Calculated properties

## Ga6Al2NP7 (Pm), neutral Ga vacancy (site 4 of 6), 32-atom cell, from the pure elements
MACE-MPA-0 (machine-learned potential) results
energy of formation: 3.06 eV

## V5Ga2Si (Fmmm), neutral silicon vacancy, 32-atom cell, from the pure elements
DFT-r2SCAN results
energy of formation: 4.66 eV

## SnSi4 (I-4m2), neutral antisite silicon on the tin sublattice, 30-atom cell, Sn-rich
DFT-r2SCAN results
energy of formation: -0.57 eV

## Ge4S2SeTe (R3m), neutral antisite selenium on the tellurium sublattice, 32-atom cell, from the pure elements
DFT-r2SCAN results
energy of formation: -0.43 eV

## Ga7P6As (R3m), neutral antisite phosphorus on the gallium sublattice (site 2 of 7), 42-atom cell, from the pure elements
r2SCAN+SOC results
remark: doubtful: it includes the strain energy of another functional's geometry
energy of formation: 3.23 eV

## Y3Pd12Ag (P4/mmm), neutral palladium vacancy (site 1 of 5), 32-atom cell, from the pure elements
DFT-HSE06 results
remark: doubtful: it includes the strain energy of another functional's geometry
energy of formation: 1.87 eV

## CdHgZnTe3 (P3m1), neutral tellurium vacancy (site 1 of 6), 36-atom cell, from the pure elements
DFT (LDA) results
remark: doubtful: it includes the strain energy of another functional's geometry
energy of formation: 2.18 eV

## molybdenum monoarsenide (P3m1), neutral interstitial arsenic, 36-atom cell, As-rich
DFT-r2SCAN results
energy of formation: 5.48 eV

## InSnSe3 (P-1), neutral selenium vacancy (next to 2 In and 1 Sn), 30-atom cell, from the pure elements
PET-OMat-S (machine-learned potential) results
energy of formation: 0.98 eV

## Pb7S2Se2Te3 (P-1), neutral lead vacancy (next to 2 Se and 4 Te), 28-atom cell, from the pure elements
DFT-PBEsol results
energy of formation: 2.02 eV

## TiPt3Si3Ge (Pm), neutral antisite germanium on the silicon sublattice (next to 5 Pt, 2 Si and 1 Ti), 32-atom cell, from the pure elements
DFT-PBEsol results
energy of formation: 0.46 eV

## MgTaIr2 (P4/mmm), neutral Ta vacancy, 32-atom cell, from the pure elements
DFT (LDA) results
remark: doubtful: it includes the strain energy of another functional's geometry
energy of formation: 2.92 eV

## Hf3Au2Al (Fd-3m), neutral antisite gold on the aluminum sublattice, 24-atom cell, from the pure elements
DFT-PBEsol results
energy of formation: 0.85 eV

## GaAl7P4As4 (P1), neutral As-on-P antisite (site 3 of 4), 32-atom cell, from the pure elements
DFT-r2SCAN results
energy of formation: 0.23 eV

## Rb2ScInCl6 (R-3), neutral rubidium vacancy, 30-atom cell, from the pure elements
DFT-r2SCAN results
energy of formation: 4.18 eV

## K2TiWN4 (I-4), neutral antisite titanium on the tungsten sublattice, 40-atom cell, from the pure elements
TM results
remark: doubtful: it includes the strain energy of another functional's geometry
energy of formation: 1.70 eV

## In5AlN2As4 (P3m1), neutral nitrogen vacancy (4-fold site), 36-atom cell, from the pure elements
DFT-PBEsol results
energy of formation: -0.42 eV

## Zr5RhZn4 (P4/mmm), neutral zinc vacancy (8-fold site), 40-atom cell, from the pure elements
DFT-r2SCAN results
energy of formation: 1.79 eV

## Ca3Ga3Si (P-1), neutral calcium vacancy (8-fold site), 28-atom cell, from the pure elements
DFT-PBEsol results
energy of formation: 2.29 eV

## Ga3Al3PAs5 (P1), neutral gallium vacancy (site 2 of 3), 24-atom cell, from the pure elements
PET-OMat-S (machine-learned potential) results
energy of formation: 3.20 eV

## Sc4Pd2AuAg (R-3m), neutral Pd-on-Au antisite, 32-atom cell, from the pure elements
DFT-PBEsol results
energy of formation: -0.15 eV

## In3Ga2N5 (Imm2), neutral antisite gallium on the indium sublattice (site 1 of 2), 30-atom cell, from the pure elements
vdW-DF2 results
remark: doubtful: it includes the strain energy of another functional's geometry
energy of formation: -1.80 eV

## Ta5WC6 (C2/m), neutral C vacancy (next to 6 Ta), 36-atom cell, from the pure elements
DFT-HSE06 results
remark: doubtful: it includes the strain energy of another functional's geometry
energy of formation: 0.41 eV

## Fe4Co3Ni (R-3m), neutral nickel vacancy, 32-atom cell, from the pure elements
DFT-PBEsol results
energy of formation: 1.33 eV